DFT results

Formula; Space group; System; lab value; Functional; Computed electronic band gap [eV]
cadmium(II) sulfide; R3m, No. 160; P = 1.5 GPa; CdS (hexagonal, P63mc) at ambient pressure: band gap = 2.42 eV; mTASK; 3.03
WMoRuCo5; C2; -2.4% uniaxial strain along [010], other dimensions held; -; HSE06; 0.00